{"formula": "(11-20) surface of 4H-SiC with H adsorbed on the remaining sites", "case": "reaction SiH2(g) + CH3* → CH2(SiH3)* (insertion in a surface bond) at a surface Si atom, a neighbouring C bears H, 1.07 nm² cell", "xc": "rev-vdW-DF2//r2SCAN+rVV10", "remark": "not checked against measurements", "ΔE_ads of the pre-reaction complex (negative when bound) [eV]": -0.43, "energy change on forming the product from the separated reactants [eV]": -2.51}
{"formula": "HfO2 (amorphous, 6.7 surface OH per nm²)", "case": "surface Hf atom (bonded to 5 O, and to O of the adsorbate; 2.9 Å below the adsorbate-free surface's top heavy atom) beside intact adsorbed Ti(OMe)4, coverage 0.84 per nm²", "xc": "r2SCAN on r2SCAN+rVV10 geometries", "remark": "one small patch, and a learned potential made the glass; a bond of the surface opens", "ground-state Bader charge of Hf [e]": 2.62, "Hf Bader charge (core-hole state, incl. hole charge) [e]": 2.76}
{"formula": "single zirconium adatom at a close-packed step of Pt(100)", "xc": "RPBE", "remark": "the same calculation in r2SCAN+rVV10 missed its lab check on barriers; the adatom is metastable, as it's lower once it enters or rearranges the surface", "upper-terrace diffusion barrier (hopping) [eV]": 1.331, "barrier to adatom hopping along the ascending step edge, on the lower terrace side [eV]": 0.777, "interlayer hopping barrier Ea, upper step edge → lower terrace [eV]": 1.610, "Ehrlich-Schwoebel (ES) barrier, hopping mechanism, as descent saddle minus terrace saddle [eV]": 0.588, "step-down diffusion barrier via atomic exchange, relative to the upper-edge site [eV]": 0.363, "ESB for descent by exchange (descent transition state relative to terrace transition state) [eV]": -0.659}
{"formula": "rock-salt ZnO with 8.33% Y substitution and 4.17% compensating cation vacancies (both per cation site)", "case": "stress-free, one quasi-random Zn42Y4O48 cell", "xc": "r2SCAN+rVV10", "average volume per cation [Å³]": 20.00}
{"formula": "wurtzite GaN", "sg": "P63mc", "case": "Li on Ga's site next to interstitial Li, charge 0, spin 1/2, about Cs symmetry, nucleus: Ga with 4 N at 1.94 to 1.95 Å, 4.36 Å from the atom with the most spin, mean of 2 alike", "xc": "HSE06", "remark": "the isotropic part lacks core polarization", "gallium-69 hyperfine parameter along the principal axis of weakest coupling [MHz]": -8.31, "middle principal value of A(⁶⁹Ga) by magnitude [MHz]": -11.2, "⁶⁹Ga A-tensor eigenvalue of largest magnitude [MHz]": -11.5}
{"formula": "thermal ALD of TiSi2 on Si/Ti-terminated C54-TiSi2(131) (axes a < b < c) from TiCl4, then SiHCl3, then H2", "case": "doses: 10 Pa for 2 s then 100 Pa for 10 s then 100 Pa for 10 s, with 5 s purges", "xc": "a mean-field microkinetic model on rev-vdW-DF2 (worse than guessing on published processes)", "remark": "this model missed its lab check; some by-products' volatility is assumed; no growth of TiSi2; that may be false, as this functional puts deposition too far uphill", "net Si loading per cycle at T = 200 °C [atoms/nm²]": 0.00, "net Ti loading per cycle at T = 200 °C [atoms/nm²]": 0.00, "net Si loading per cycle at T = 300 °C [atoms/nm²]": -0.060, "net Ti loading per cycle at T = 300 °C [atoms/nm²]": -0.030}
{"formula": "As substituting for Si at the coincidence interface of tetragonal MoSi2(110) with N-terminated TiN(111)", "case": "one solute atom per 0.71 nm², matched at 4:9 surface cells, rotated by 0.1°, TiN strained by 0.9% and 0.6%", "xc": "RPBE", "remark": "the same calculation in r2SCAN missed its lab check; an idealized interface, with no sites tried inside the TiN; the fracture surfaces are metastable", "Rice-Wang strengthening energy per solute atom (positive = strengthening, negative = embrittling), solute remaining on the MoSi2 surface [eV]": -1.10}
{"formula": "As dangling bond (back-bonded to two Ga and one Al) near the Al2O3/As-terminated GaAs(001) interface", "case": "1.0 Å into the GaAs from interface 2, the lower As-terminated (001) face of GaAs against Al2O3, total charge 0, reaction: As-H → bare As + H on a nearby anion", "xc": "HSE06 + transition-state theory with a kT/h prefactor", "remark": "one path at one site in one model; not checked against measurements", "log10(kf/s⁻¹) with zero-point energy correction at 125 °C": -9.4, "log10(kf/s⁻¹) with zero-point energy correction at 400 °C": 0.0, "log10 of the backward rate constant in s⁻¹, including ZPE correction, at 125 °C": 7.9, "log10 of the backward rate constant in s⁻¹, including ZPE correction, at 400 °C": 10.2}
{"formula": "In2O3 (amorphous)", "case": "O atom (of a hydroxyl; neighbours In at 2.23 Å (which has 5 O), In at 2.31 Å (5 O), In at 2.38 Å (5 O); H at 0.980 Å; 0.98 Å from the defect) at interstitial H (charge +1; as a hydroxyl; nearest metals In at 2.6 Å, In at 2.7 Å, In at 2.8 Å, In at 2.9 Å and In at 2.9 Å), 1 eV broadening, energy scale calibrated to ZnO's measured peak", "xc": "LAK with a full core hole on r2SCAN geometries", "remark": "such values missed their lab check; a learned potential made the glass", "O K-edge onset energy (σ = 0.25 Mb) [eV]": 533.23, "center of gravity of the O K-edge absorption from 528 to 548 eV [eV]": 539.19, "energy position of peak 1 of 2 in the O K-edge X-ray absorption near-edge structure [eV]": 536.7, "energy of the 2nd of 2 peaks in the O K-edge XANES [eV]": 539.0}
{"formula": "Al(Me-amd)(CH3)2 adsorbed on Al/Cu-terminated η2-CuAl(001) (axes b < c < a)", "case": "Me-amd: N,N'-dimethylacetamidinate", "xc": "optB88-vdW//rev-vdW-DF2", "remark": "the same calculation in rev-vdW-DF2 missed its lab check", "adsorption energy (negative values indicate binding) [eV]": -2.12, "formation energy referenced to solid Al and gas-phase CH4, NH3 and H2 [eV]": 2.17}
{"formula": "a Si dangling bond (backed by two C and one N) with added OH near the interface of nitrided SiO2 on 4H-SiC(11-20)", "case": "0.7 Å into the 4H-SiC from interface 1", "xc": "r²SCAN", "remark": "one site in one model; its depth differs with its charge; this method missed its lab check", "O–H bond length in charge state 0 [angstrom]": 0.961, "harmonic ν(O-H) at charge state 0 [cm-1]": 3816, "anharmonic O–H stretching frequency, charge state 0 [cm-1]": 3643, "harmonic vibrational frequency of the O-D stretch, charge 0 [cm-1]": 2778, "anharmonic O–D stretching-mode wavenumber (q = 0) [cm-1]": 2685}
{"formula": "surface reaction SiH2I2_ad → SiH2I_ad + I_ad on Si-terminated NiSi2(111) in the presence of 7.8 coadsorbed Cl per nm²", "case": "1.15 nm² cell", "xc": "harmonic transition-state theory on r2SCAN+rVV10//rev-vdW-DF2", "remark": "the same calculation in rev-vdW-DF2 missed its lab check on clean surfaces' barriers; the surface itself rearranges; the layer rearranges into a higher form than its reference, and a lower one may exist; the barrier may be too high, as the path starts above the reactants' lowest state", "log₁₀(k_−1/s⁻¹), reverse step, per site with θ = 1 for each reacting adsorbate, T = 300 °C": 3.3}
{"formula": "single bismuth adatom at a close-packed step of Ag(100)", "xc": "transition-state theory on RPBE with r2SCAN+rVV10's prefactor", "remark": "the same calculation in r2SCAN+rVV10 missed its lab check on barriers; the prefactor is assumed, and may be tenfold off", "per-path rate constant for interlayer exchange down the step at 25 °C [s⁻¹]": 82000, "per-path rate constant for interlayer exchange down the step at 100 °C [s⁻¹]": 2.4e+06, "per-path rate constant for interlayer exchange down the step at 250 °C [s⁻¹]": 1.1e+08, "per-path rate constant for interlayer exchange down the step at 400 °C [s⁻¹]": 9.4e+08}
{"formula": "gaseous Rh(vtms)(CO)", "case": "name: carbonyl(vinyltrimethylsilane)rhodium", "xc": "ωB97M-V//ωB97X-D3(BJ)", "remark": "not checked against measurements", "adiabatic ionization energy (AIE) including structural rearrangement of the cation [eV]": 6.45}
{"formula": "Ti5Si3 (pentatitanium trisilicide)", "sg": "P63/mcm", "case": "migration of the bromine interstitial, in the fastest direction, along [001], under 1 bar of Br2, as if the solution stayed dilute and no compound formed", "xc": "r2SCAN+rVV10 + harmonic transition-state theory on rescaled r2SCAN geometries and vibrations", "remark": "not checked against measurements; one saddle of the network is mostly a move of host atoms, with an assumed prefactor", "log10 permeability in atoms/(m·s) at 400 °C": -1.8, "log10 permeability in atoms/(m·s) at 800 °C": 5.0}
{"formula": "gas-phase reaction Al(CH3)3 + HOSiH2OSiH2OH → Al(OSiH2OSiH2OH)(CH3)2 + CH4", "case": "path: direct proton transfer from the second OH; second reactant: a molecular model of a pair of neighbouring silanols; surface modeled: silica", "xc": "transition-state theory with Eckart tunneling on PBE0-D3(BJ)//ωB97X-D3(BJ)", "remark": "not checked against measurements; overstated, as the saddle lies below the reactants", "log₁₀[k∞(100 °C)/(cm³ molec⁻¹ s⁻¹)]": -10.7, "log₁₀[k∞(200 °C)/(cm³ molec⁻¹ s⁻¹)]": -11.7, "log₁₀[k∞(300 °C)/(cm³ molec⁻¹ s⁻¹)]": -12.3, "log₁₀[k∞(400 °C)/(cm³ molec⁻¹ s⁻¹)]": -12.8}
{"formula": "vapor-phase ligand metathesis of SiH(OCH3)3 with SiH4 giving SiH2(OCH3)2 and SiH3OCH3", "xc": "PBE0-D3(BJ)//ωB97X-D3(BJ)", "remark": "not checked against measurements; part of the path wasn't followed, so the barrier may be higher", "ΔH‡(298 K) from separated reactants on the singlet surface [kJ/mol]": 94.2}
{"formula": "interstitial H near the interface of Al2O3 on In-terminated InP(001)", "case": "0.3 Å into the InP from interface 2, the lower cation-terminated (001) face of InP against Al2O3, bonded to 1 O at charge +1, bonded to 1 O at charge -1", "xc": "HSE06", "remark": "one site in one model; one charge is only metastable; includes a wider rearrangement of the stack; the H stays a proton, with its electrons on the stack's own atoms; this method missed its lab check; includes rebonding", "ε_vert(0→+1) − E_VBM(InP) [eV]": 1.11, "E_relax after vertical transition (0 → +1) [eV]": 0.50, "mass-weighted displacement ΔQ between charge states +1 and 0 [amu^½ Å]": 5.5}
{"formula": "P21/c monoclinic Hf0.5Zr0.5O2 with cation-site Sc (3.12%) and anion-site F (1.56%)", "case": "stress-free, one quasi-random Zr16Hf15ScO63F cell", "xc": "r2SCAN+rVV10", "theoretical density [g cm⁻³]": 7.799, "effective frequency of the polar lattice vibrations [cm-1]": 349}
{"formula": "a free-standing (001) film of 6 cation layers cut from monoclinic (P21/c) ZrO2", "case": "2×1 cell, bare, doped with 1 Sr for Zr and 1 O vacancy per 54 Å² cell, dopants in the second cation layer", "xc": "r2SCAN+rVV10", "remark": "not checked against measurements", "mean Δ bond vector, doped vs undoped, in cation layer 1 from the dopant-side face [angstrom]": 0.47, "mean Δ bond vector, doped vs undoped, in cation layer 2 from the dopant-side face [angstrom]": 0.40, "mean Δ bond vector, doped vs undoped, in cation layer 3 from the dopant-side face [angstrom]": 0.07, "mean Δ bond vector, doped vs undoped, in cation layer 4 from the dopant-side face [angstrom]": 0.02, "mean Δ bond vector, doped vs undoped, in cation layer 5 from the dopant-side face [angstrom]": 0.01, "mean Δ bond vector, doped vs undoped, in cation layer 6 from the dopant-side face [angstrom]": 0.01}
{"formula": "Si2CN4 (silicon carbodiimide nitride)", "sg": "Aea2", "case": "Ir_Si defect", "xc": "r²SCAN", "minimum Ir–C interatomic distance in charge state -4 [angstrom]": 1.96, "Ir displacement from the ideal lattice site, charge state -4 [angstrom]": 1.08}
{"formula": "heavily doped Ge (Fd-3m) with O substituting for 0.781% of the host atoms (3.4×10²⁰ cm⁻³)", "case": "periodic array of neutral dopants, at the undoped r2SCAN lattice, site symmetry mm2, no spin-orbit coupling, conduction band edge taken at L", "xc": "LAK on r2SCAN geometries", "remark": "not checked against measurements; another form is close in energy, and other methods may prefer it; its carriers are neither clearly free nor bound", "impurity potential seen by holes 0.28 eV from EV at a crystal momentum transfer of 0.48 Å⁻¹ (rms matrix element × V_cell) [eV Å³]": 91}
{"formula": "A-lanthanum(III) oxide", "case": "(Al_La + Y_La) complex, charge -1, spin 1/2, about Cs symmetry, nucleus: La with 7 O at 2.36 to 2.72 Å, 6.96 Å from the atom with the most spin", "xc": "HSE06", "net spin within the atom's Voronoi cell [electrons]": 0.004, "Nd↑ − Nd↓ in the atom's PAW sphere [electrons]": 0.002, "atomic f spin population ρf (PAW sphere) [electrons]": 0.001}
{"formula": "bare Au(111) substrate", "case": "ordered monolayer of the phosphonic acid C11H25O3P (R-PO(OH)2 → RPO3H* + ½ H2, R = undecyl), 4.58 molecules per nm², 1 per cell", "xc": "rev-vdW-DF2", "remark": "this kind of calculation missed its lab check; such changes were mostly too negative; without the herringbone reconstruction", "work-function modification Δϕ due to the coating [eV]": -1.13}
{"formula": "clean, dimerized Si0.5Ge0.5(100) with p(2x2) dimer buckling", "case": "Zr atom (bonded to 4 Cl, and to 2 Ge of the surface) of intact adsorbed ZrCl4, coverage 0.82 per nm²", "xc": "r2SCAN ΔSCF on r2SCAN+rVV10 geometries", "remark": "not checked against measurements; one random arrangement of the alloy; less sure, as electrons probably drifted into a level that the hole pulls down; less sure for a transition metal in a compound", "Zr 3d5/2 BE shift from Zr with 4 bonded Cl neighbors in ZrCl4 vapor [eV]": -2.73, "core-hole screening part of the Zr 3d5/2 CLS relative to Zr coordinated to 4 Cl in an isolated ZrCl4 molecule [eV]": -2.88}
{"formula": "reaction Ru(hfac)2(CO)2(g) + Si2H6(g) → Ru(s) + 2 SiH3OC(CF3)(CHC(CF3)(O))(g) + 2 CO(g)", "case": "hfac: hexafluoroacetylacetonate", "xc": "r2SCAN+rVV10//rev-vdW-DF2", "remark": "this method missed its lab check, putting depositions too far uphill", "electronic energy change of the reaction, ΔE [eV]": 1.60, "reaction free energy at 200 °C with each gas at 1 bar [eV]": -0.25, "reaction free energy at 300 °C with each gas at 1 bar [eV]": -0.61, "reaction free energy at 400 °C with each gas at 1 bar [eV]": -0.97}
{"formula": "BAs", "sg": "F-43m", "case": "in uniaxial strain normal to (100), lateral lattice held", "xc": "r²SCAN", "remark": "not checked against measurements", "theoretical strength σth without Poisson contraction (uniaxial strain, first Cauchy stress peak) [GPa]": 51.6, "critical engineering strain εc at peak tensile stress [%]": 33, "ratio of theoretical strength to longitudinal modulus": 0.179}
{"formula": "parallel-stacked CdCl2 (top)/ZrSe2 (bottom) bilayer in the AbC BcA configuration", "case": "sites lettered from the bottom, anions in capitals, strained to a common lattice", "xc": "optB86b-vdW", "remark": "not checked against measurements", "electrostatic potential offset between vacuum plateaus (top minus bottom) [mV]": 24.9, "interlayer shear mode (SM) frequency for rigid layers [cm-1]": 13.0, "rigid-layer LBM frequency [cm-1]": 31.3}
{"formula": "2H-WS2 (P63/mmc) with I on 6.25% of the S sites (2.3×10²¹ cm⁻³)", "case": "bulk layered crystal, periodic array of neutral dopants, at the undoped r2SCAN+rVV10 lattice, no spin-orbit coupling", "xc": "r2SCAN on r2SCAN+rVV10 geometries", "remark": "not checked against measurements", "ΔE of the lowest split CBM level (doped minus undoped) [eV]": -0.507, "spectral weight carried by the lowest level arising from the conduction-band-edge splitting [%]": 28, "ΔE of the second-lowest split CBM level (doped minus undoped) [eV]": -0.148, "Bloch spectral weight of the next-to-lowest level of the split CB edge [%]": 54}
{"formula": "Si–Ge bond cleavage in Si(OH)F2-GeH3 (a cluster model of SiGe) by HF in aqueous solution", "case": "3 further explicit waters, etchant at 1 mol/L, associative path", "xc": "ωB97M-V/SMD//B3LYP-D4", "remark": "this method missed its lab check; the change with temperature is unreliable; ωB97M-V's barriers for Ge and SiGe are far above those from measured etch rates", "Δ‡G at 80 °C (greatest increase from the reactants or any preceding local minimum) [kJ/mol]": 81.7, "log10 k (Eyring, per bond, k in s⁻¹, 80 °C, 1 M etchant)": 0.8}
{"formula": "a single W adatom at a B step (with a triangular microfacet) of Os(0001)", "xc": "r2SCAN+rVV10", "energy change on moving from the terrace to the foot of the step [eV]": -0.821}
{"formula": "ordinary Ge–Ge bond in the vicinity of the interface of nitrided GeO2 with (001) germanium", "case": "0.1 Å into the amorphous GeO2 from interface 2, at a site bonded to 3 Ge + 1 O", "xc": "HISS", "remark": "one site in one model; shallow levels aren't counted", "stable charge state throughout the Ge band gap [e]": 0.00}